{"formula": "baddeleyite-type hafnium oxide", "case": "hafnium vacancy defect (Vac_Hf), N↑ − N↓ equivalent to 0 μB at q = -2 and 1 μB at q = -3, higher-lying local minimum at q = -2", "xc": "DD-r²SCAN", "remark": "one charge is never the lowest (negative U); a lower electronic state was found; one vibration describes it poorly; the host also self-traps holes; such barriers missed their lab check, and real ones can be far lower", "classical hole-capture energy barrier from the crossing of the configuration-coordinate curves, initial charge -3 [eV]": 0.10, "Eb (Marcus), hole capture, q = -3 [eV]": 0.18}
{"formula": "gas-phase dissociative electron attachment e⁻ + SiCl(OMe) → SiCl + OCH3⁻", "xc": "CCSD(T)//ωB97X-D3(BJ)", "remark": "not checked against measurements", "0 K thermochemical threshold energy [eV]": 3.30}
{"formula": "4H-SiC", "sg": "P63mc", "case": "Al on Si's site next to a vacancy of C, 4H polytype, charge 0, spin 1/2, on the hexagonal site of C and the quasi-cubic site of Si, about Cs symmetry, nucleus: Si with 4 C at 1.88 to 1.89 Å, 3.04 Å from the atom with the most spin, mean of 2 alike", "xc": "DD-PBE0 on HSE06 geometries", "net spin within the atom's Voronoi cell [electrons]": 0.016}
{"formula": "indium gallium zinc oxide", "sg": "R3m", "case": "interstitial hydrogen atom (H_i), ordered structure, +1 charge state, defect concentration 1×10²⁰ cm⁻³, 300 K, RTA, electron-phonon scattering neglected", "xc": "r²SCAN + T-matrix and Boltzmann transport", "remark": "this method missed its lab check on dopants that give free carriers; the defect's scattering is probably a little low; the real, disordered material conducts heat much less well; rough, as an atom is too loosely held to be harmonic", "phonon frequency f_50 at 50% of the accumulated κph [THz]": 1.3, "phonon mean free path ℓ at which the normalised accumulated κ is 50% [nm]": 240}
{"formula": "substitutional H on an O site in amorphous indium gallium oxide (In/Ga = 2/1)", "case": "EF at the CBM, chemical potentials referenced to ½O2 and ½H2", "xc": "HSE", "remark": "a learned potential made the glass; not checked against measurements", "formation energy spread (1σ) over sites at charge +1 [eV]": 0.36}
{"formula": "gaseous BMe2(StBu)", "case": "name: (tert-butanethiolato)dimethylborane", "xc": "PBE0-D3(BJ)//ωB97X-D3(BJ)", "remark": "not checked against measurements; the ion is at best metastable", "adiabatic electron affinity (EA_a) [eV]": -0.48, "VDE (anion) [eV]": 0.43}
{"formula": "non-crystalline Al2O3 layer over a non-crystalline InGa3Zn2O8 underlayer", "case": "O atom (bonded to 1 H at 0.99 Å, 1 Ga at 1.96 Å and 1 Zn at 2.21 Å; bonded to the added H; 4.0 Å into the amorphous InGa3Zn2O8 from the interface) at W on Ga's site with added H (charge +3; spin moment 1 μB; 2.7 Å into the amorphous InGa3Zn2O8 from the interface) in a stack", "xc": "HSE06 ΔSCF", "remark": "atoms' shifts narrowly missed their lab check; one small model of the interface; the mean of any spin-split line; includes a wider rearrangement of the stack; a lower structure may be missing", "ΔEB(O 1s) referenced to the average line position inside the a-InGa3Zn2O8 layer without the defect [eV]": 1.78}
{"formula": "alpha-quartz silica", "case": "magnesium–germanium complex (Mg_Si–Ge_Si), charge -2, atom: Ge with 4 O at 1.68 to 1.78 Å, part of the defect", "xc": "r²SCAN", "ground-state q_Bader(Ge) [e]": 2.50}
{"formula": "0°-aligned SnSe2-on-ZrSe2 heterobilayer in the AbC AbC registry", "case": "sites labeled bottom to top, uppercase for anions and lowercase for cations, strained to the same lattice parameter", "xc": "HSE06 on r²SCAN+rVV10 geometries", "remark": "not checked against measurements", "zone-center VBM energy with the top-side vacuum level set to zero [eV]": -6.249, "layer 1 contribution to the VBM (layers counted from the bottom) [%]": 98, "layer 2 contribution to the VBM (layers counted from the bottom) [%]": 2, "M-point conduction-band minimum (CBM) measured from the upper-surface vacuum level [eV]": -5.148, "layer 1 contribution to the CBM (layers counted from the bottom) [%]": 50, "layer 2 contribution to the CBM (layers counted from the bottom) [%]": 50}
{"formula": "gas-phase DEA reaction Hf(GeH3)Cl3 + e⁻ → Hf(GeH3)Cl2 + Cl⁻", "xc": "r²SCAN-D4//ωB97X-D3(BJ)", "remark": "not checked against measurements", "0 K thermochemical threshold energy [eV]": 1.88}
{"formula": "the gas-phase dissociative electron attachment e⁻ + IrCp(PMe3) → IrCp⁻ + PMe3", "xc": "ωB97M-V//ωB97X-D3(BJ)", "remark": "not checked against measurements", "0 K thermochemical threshold energy [eV]": 1.77}
{"formula": "isolated Mg atom dissolved in sp²-bonded a-BN", "case": "charge state 0, averaged over the lowest-energy site in each cell", "xc": "DD-PBE0 on r²SCAN geometries", "remark": "not checked against measurements; the glass is a bond-switching model; the glass settled further in some cells", "incorporation energy relative to an isolated Mg atom [eV]": -3.16}
{"formula": "Pb2ZrTiO6", "sg": "R3m", "case": "interstitial N", "xc": "r²SCAN", "shortest N–O bond length, q = +3 [Å]": 1.29, "shortest N–O bond length, q = 0 [Å]": 1.36, "shortest N–O bond length, q = -1 [Å]": 1.46}
{"formula": "gas-phase reaction CH3OH → HCHO + H2", "xc": "PBE0-D3(BJ)", "remark": "not checked against measurements", "reaction enthalpy at 298 K [kJ/mol]": 108.5, "entropy change of the reaction at 298 K and 1 bar [J/(mol K)]": 111}
{"formula": "gas-phase DEA reaction GaH(OH) + e⁻ → Ga(OH) + H⁻", "xc": "r²SCAN-D4//ωB97X-D3(BJ)", "remark": "not checked against measurements", "0 K thermochemical threshold energy [eV]": 0.53}
{"formula": "O_int in a W/o-Hf0.5Zr0.5O2/W capacitor with (001)-oriented electrodes", "case": "1.6 Å from the outermost atomic plane of the electrode at interface 2, 7.5×10¹³ cm⁻²", "xc": "HSE", "remark": "one site in one model; not checked against measurements", "defect formation energy at the electrode Fermi level, referenced to O2 molecules [eV]": -4.74}